| Compound | Symmetry | Case | Functional | Remark | Result |
|---|---|---|---|---|---|
| surface-fluorinated bixbyite Y$_2$O$_3$(111) (3.1 F_br/nm²) | - | O atom (in ClMoO2; bonded to Mo) of reacted MoO2Cl2 (split into ClMoO2 (on O and Y) and Cl (on Y)), at a coverage of 0.52/nm² | r2SCAN ΔSCF on r2SCAN+rVV10 geometries | its lab check passed, but had no case like this; other products may be lower | initial-state part of the O 1s shift (relative to the substrate's own line) 2.40 eV |
| wurtzite GaN | - | Rh interstitial, charge +2, spin 1/2, about Cs symmetry, nucleus: Rh with 6 N at 2.15 to 2.41 Å and 6 Ga at 2.29 to 2.72 Å, part of the defect and with the most spin | PBEsol on HSE06 geometries | - | net spin on the atom (in its Voronoi cell) 0.581 electrons |
| w-AlN | - | N vacancy paired with a Ca substitutional on Al, charge -1, spin 1/2, about C1 symmetry, nucleus: Al with 3 N at 1.88 to 1.92 Å, with the most spin | HSE06 | the isotropic part lacks core polarization | principal ²⁷Al hyperfine value (smallest in size) 351 MHz; principal ²⁷Al hyperfine value (middle in size) 352 MHz; principal ²⁷Al hyperfine value (largest in size) 431 MHz |
| polar orthorhombic (Pca21) ZrO2 with Nd on 6.25% of the cation sites and compensating vacancies on 1.56% of the O sites | - | (111) film at +2% biaxial strain, one quasi-random Zr30Nd2O63 cell | r2SCAN+rVV10 | - | mean Bader charge of Nd 2.21 e; mean Bader charge of Zr 2.69 e; mean Bader charge of O -1.35 e |
| Ba-doped antipolar orthorhombic Pbca Hf$_{0.25}$Zr$_{0.75}$O$_2$ with 6.25% Ba on the cation sites and 3.12% charge-compensating O vacancies on the O sites | - | zero stress, one Zr$_{23}$Hf$_7$Ba$_2$O$_{62}$ special quasirandom structure (SQS) | HSE06 on r2SCAN+rVV10 geometries | not checked against measurements | highest filled level relative to the polar Pca21 phase's (aligned at the anions) -0.11 eV; lowest empty level relative to the polar Pca21 phase's (aligned at the anions) 0.03 eV |
| Hf$_{0.25}$Zr$_{0.75}$O$_2$ in the tetragonal P42/nmc structure with Sr replacing 6.25% of the cations, charge-balanced by vacancies on 3.12% of the O sites | - | zero stress, one Zr$_{23}$Hf$_7$Sr$_2$O$_{62}$ special quasirandom structure (SQS) | HSE06 on r2SCAN+rVV10 geometries | not checked against measurements; the tetragonal cell is distorted, and is tetragonal only on average; nearer to cubic than to tetragonal | highest filled level relative to the polar Pca21 phase's (aligned at the anions) -0.08 eV; lowest empty level relative to the polar Pca21 phase's (aligned at the anions) 0.46 eV |
| a-ZrSiO$_4$ | - | one Kr atom, static structure, most stable location in one simulation box, center-to-nearest-atom distance in undisturbed glass: 2.41 Å, shortest contact: Kr···O 2.69 Å | r2SCAN+rVV10 | a learned potential made the glass | harmonic wavenumber of the guest with the glass held still (highest mode) 170 cm-1; harmonic wavenumber of the guest with the glass held still (2nd highest mode) 120 cm-1; harmonic wavenumber of the guest with the glass held still (3rd highest mode) 80 cm-1 |
| clean anatase TiO$_2$(101) surface | - | F atom (bonded to N; one of 3 alike) of intact adsorbed NF3, at a coverage of 0.86/nm² | r2SCAN ΔSCF on r2SCAN+rVV10 geometries | not checked against measurements; at best metastable, as a reacted form is lower | initial-state part of the F 1s shift (relative to F bonded to N in gaseous NF3) 0.72 eV |
| amorphous multicomponent oxide with In, Ga and Zn cations in a mole ratio of 2:3:1 | - | Zn atom (bonded to 5 O; 3.92 Å from the defect) at an O vacancy (charge 0; the missing O was bonded to 1 In and 2 Ga; nearest metals Ga at 1.5 Å, In at 1.9 Å, Ga at 2.4 Å, Ga at 3.3 Å and Ga at 3.7 Å) | LAK on r2SCAN geometries | such values missed their lab check; a learned potential made the glass | quadrupole coupling C_Q of ⁶⁷Zn 14.3 MHz |
| MoO$_2$F$_2$ adsorbed on the Mo(110) surface precovered with 10.7 × 10^14 O atoms/cm² | - | in-plane cell area 1.12 nm² | rev-vdW-DF2 | this method missed its lab check on clean surfaces; the layer rearranges into a higher form than its reference, and a lower one may exist; the layer has a lower arrangement that the search missed | adsorption energy (negative if bound) -2.51 eV |
| zinc-blende GaSb | F-43m | antisite Sb on the Ga sublattice, net spin moment: 0 μB for charge +2, 1 μB for charge +1 | HISS | such values missed their lab check | relaxation energy (charge +2, from the geometry of charge +1) 0.10 eV; Huang Rhys factor (charge +2, from the geometry of charge +1) 6.7; effective phonon energy (charge +2, along the +2/+1 configuration coordinate) 14 meV; relaxation energy (charge +1, from the geometry of charge +2) 0.10 eV; Huang Rhys factor (charge +1, from the geometry of charge +2) 6.7; effective phonon energy (charge +1, along the +2/+1 configuration coordinate) 14 meV |
| 6-atom Zn cluster on the β-Si$_3$N$_4$(10-10) surface terminated by 4.5 NH$_2$ and 4.5 NH per nm² | - | most stable cluster geometry obtained, surface reaction not included | r2SCAN+rVV10 | this method missed its lab check; a lower structure may have been missed | binding energy per atom against isolated adatoms (positive if bound) 0.44 eV; energy to detach one atom as an isolated adatom 0.50 eV; energy per atom relative to the bulk metal 1.00 eV; binding energy per atom against free atoms (positive if bound) 0.68 eV; energy to split into adsorbed clusters of 4 and 2 atoms 0.72 eV; energy to split into adsorbed clusters of 3 and 3 atoms 1.08 eV |
| gaseous Ni(OH)(hfac)⁺ | - | doublet, cation of: (hexafluoroacetylacetonato)(hydroxo)nickel | r2SCAN-D4//ωB97X-D3(BJ) | a ground state's spin is unsure | electronic energy of the quartet relative to the doublet 0.01 eV |
| aqueous [VO(H3SiO4)2(H2O)3]⁺ | - | distorted octahedral, singlet, ligand bound by 2 O, protonated at O ×6; ligand, in any protonation state: silicate | B3LYP-D4/C-PCM with no outer waters | - | highest harmonic wavenumber 3816 cm-1 |
| amorphous multicomponent oxide with In, Ga and Zn cations in a mole ratio of 5:1:6 | - | Zn atom (bonded to 4 O; 2.53 Å from the defect) at interstitial H (charge -1; as H on metal; nearest metals Zn at 1.7 Å, Zn at 1.9 Å, In at 2.3 Å, Zn at 2.5 Å and Zn at 3.1 Å) | HSE06 on r2SCAN geometries | such values missed their lab check; a learned potential made the glass; usually not the lowest form at this charge; includes a lasting rearrangement of the glass | quadrupole coupling C_Q of ⁶⁷Zn -17.3 MHz |
| arsenic-doped silicon cluster model SiH$_2$(OH)–AsH$_2$ undergoing Si–As bond cleavage by NH$_2$O⁻ (aq) | - | 3 additional explicit water molecules, 1 M etchant, associative mechanism | B3LYP-D4/C-PCM | this method missed its lab check | Gibbs energy rise at 25 °C (between the two points that set ωB97M-V's barrier) 46.8 kJ/mol |
| hexagonal TaN | P-62m | Cd interstitial | r2SCAN | not checked against measurements; may not be converged with the cell's size; it pushes an atom of N off its site | solution energy (against bulk Cd) 11.75 eV |
| bare hex-La$_2$O$_3$(0001) | - | ordered monolayer of the alcohol C8H18O (R-OH → RO* + H*, R = octyl, H* on a surface anion), surface density 2.99 molecules per nm², 2 in each cell | rev-vdW-DF2 | not checked against measurements; includes a rearrangement of the surface | reaction energy per molecule (from the uncoated surface and the gas, negative if favourable) -1.68 eV; reaction energy per area (from the uncoated surface and the gas, negative if favourable) -5.0 eV/nm² |
| P42/nmc tetragonal ZrO$_2$:(Al,Cl), Al on 3.12% of cation sites, Cl on 1.56% of anion sites | - | zero stress, one Zr$_{31}$AlO$_{63}$Cl special quasirandom structure (SQS) | r2SCAN | the same calculation in r2SCAN+rVV10 missed its lab check | energy relative to the polar Pca21 phase 22.2 meV per formula unit |
| 4H-SiC | - | Ca substitutional on C, 4H stacking, hexagonal C position, Q = +2, Ca relaxed off-centre, free-carrier scattering not included, N$_{def}$ = 1·10²⁰ cm⁻³, orientation-averaged | r2SCAN + T-matrix and Boltzmann transport | this method missed its lab check on dopants that give free carriers; the defect's scattering is probably a little low; may not be converged in the phonon mesh; rough, as its electronic state depends on the k-points | lattice thermal conductivity at 200 K 233 W/(m K); lattice thermal conductivity at 400 K 108 W/(m K); lattice thermal conductivity at 600 K 76.6 W/(m K) |
| Cl on O's site in amorphous In-Zn oxide (In:Zn = 5:1) | - | mean over sites | HISS + transition-state theory with r2SCAN prefactors | a learned potential made the glass; not checked against measurements; a lower hop is often missed; one hop doesn't show how mobile it is | log10 of the lowest-barrier hop's rate per second (charge +1, Cl moves to another place, at 100 °C) -14.0; log10 of the lowest-barrier hop's rate per second (charge +1, Cl moves to another place, at 250 °C) -6.2; log10 of the lowest-barrier hop's rate per second (charge +1, Cl moves to another place, at 400 °C) -1.9 |
| a-Ta$_2$O$_5$ | - | reaction Ta-O + CH3OH → Ta-OCH3 + H-O of one molecule with one Ta-O bond, encounter complex before reaction at one typical 1.84 Å bond, first shell of attacked Ta: 6 O, of departing O: 2 Ta, angle at O 145° | r2SCAN+rVV10 | a learned potential made the glass; other bonds change too | Bader charge of the attacked Ta 2.95 e; Bader charge of the leaving O -1.14 e; Bader charge of the molecule's O -1.22 e; Bader charge of the transferred H 0.68 e |
| otherwise clean Si(001)-(2×1) with rebonded SB step edges | - | reaction Cl* + H* → HCl(g) (recombinative desorption) at the two atoms of the upper terrace's last dimer (Ge-Cl and Ge-H), A = 4.73 nm² per surface cell | r2SCAN+rVV10 | this method missed its lab check on barriers; a structure isn't fully relaxed; the saddle may be that of another motion; the steps were kept buckled, though a level form with spins is lower in some methods | activation barrier 1.83 eV; reverse barrier (from the adsorbed products) 0.07 eV; overall barrier (largest rise from any state to a later one, desorption included) 1.94 eV |
| the reaction TaF5* → TaF4* + F* on Si-terminated TaSi2(10-12) precovered with 15.7 Si per nm² | - | 1.53 nm² cell | harmonic transition-state theory on RPBE//rev-vdW-DF2 | the layer has a lower arrangement that the search missed; the surface itself rearranges; the layer is metastable | log10 of the reaction probability per collision from the gas (300 °C) -3.7 |
| vacancy-compensated Mg-doped Pca2₁ HfO$_2$, Mg on 6.25% of cation sites and vacancies on 3.12% of O sites | - | (111) film, -2% biaxial strain, Hf$_{30}$Mg$_2$O$_{62}$ SQS cell, homogeneous polarization switching via Pbcm with O crossing the cation planes | r2SCAN+rVV10 | not checked against measurements | switching barrier 154.1 meV per formula unit; energy of the reversed state relative to the start, with the dopants left in place 10.3 meV per formula unit; spontaneous polarization (half the charge switched along c) 68.5 μC/cm²; spontaneous polarization (normal to the film) 40.9 μC/cm² |
| a Ga dangling bond (backed by two As and one O) with added OH near the interface of Al2O3 on Ga-terminated GaAs(001) | - | 0.5 Å into the GaAs from interface 2, the lower cation-terminated (001) face of GaAs against Al2O3 | HISS | one site in one model; shallow levels aren't counted; a lower structure may be missing | stable charge across the gap of GaAs 0.00 e |
| CH$_3$C(CH$_2$)OH on W(110) | - | - | optB88-vdW//rev-vdW-DF2 | the same calculation in rev-vdW-DF2 missed its lab check on binding energies | harmonic free energy of adsorption at 10 Pa (200 °C) -0.60 eV; harmonic free energy of adsorption at 10 Pa (300 °C) -0.31 eV; harmonic free energy of adsorption at 10 Pa (400 °C) -0.02 eV |
| pristine Al(111) | - | band of the rock of CH3 bonded to N (the highest in wavenumber of 3 such; one mode per cell) at the reacting site before the step SiMe3* → SiMe2* + Me* (earlier: SiMe3(NMe2) dissociates at its bond to NMe2), in-plane cell area of 1.1 nm² | rev-vdW-DF2 | such values missed their lab check in r2SCAN+rVV10 | harmonic wavenumber 1189 cm-1 |
| gas-phase ligand exchange between TiI4 and GeH4 to form TiHI3 and GeH3I | - | - | ωB97X-D3(BJ) | - | Ti-H distance (new bond in the first product) 1.65 Å; Ti-H Mayer bond order (new bond in the first product) 0.97; Hirshfeld charge on the Ti in the first product 0.24 e; Ge-I distance (new bond in the second product) 2.49 Å; Ge-I Mayer bond order (new bond in the second product) 1.04; Hirshfeld charge on the Ge in the second product 0.27 e |
| cubic TaC | Fm-3m | under uniaxial tension along [110], all other stress components relaxed | r2SCAN | past the first instability in r2SCAN | distance between the Ta-C neighbours that the load stretches most (at 25% tensile strain) 2.462 Å; distance between the Ta-C neighbours that the load stretches most (at 27.5% tensile strain) 2.489 Å; distance between the Ta-C neighbours that the load stretches most (at 30% tensile strain) 2.517 Å; distance between the Ta-C neighbours that the load stretches most (at 32.5% tensile strain) 2.547 Å; distance between the Ta-C neighbours that the load stretches most (at 35% tensile strain) 2.577 Å; distance between the Ta-C neighbours that the load stretches most (at 37.5% tensile strain) 2.607 Å |
| HfZrO$_4$ | Pc | Al substitutional on Hf paired with an Al substitutional on Hf, polar orthorhombic phase, Hf and Zr in alternate (001) planes, charge -1, spin 1/2, about C1 symmetry, nucleus: O with 1 Al at 1.86 Å and 1 Zr at 2.22 Å, with the most spin | r2SCAN on HSE06 geometries | this charge is never the stable one | quadrupole coupling eQVzz/h of ¹⁷O -11.0 MHz; net spin on the atom (in its Voronoi cell) 0.683 electrons |
| a-Ga-Zn-O (cation ratio Ga:Zn = 5:1) | - | Ga atom (bonded to 4 O; 3.96 Å from the defect) at interstitial H (charge +1; as a hydroxyl; nearest metals Ga at 2.3 Å, Zn at 2.3 Å, Ga at 2.6 Å, Ga at 2.7 Å and Ga at 2.8 Å) | r2SCAN | such values missed their lab check; a learned potential made the glass; includes a lasting rearrangement of the glass | quadrupole coupling C_Q of ⁷¹Ga 22.2 MHz; field-gradient asymmetry η 0.69 |